Simulation summary

According to PET-OMat-S (machine-learned potential), La₂Sc₂BiSb (I4mm) has a cell volume per atom of 30 Å³ per atom.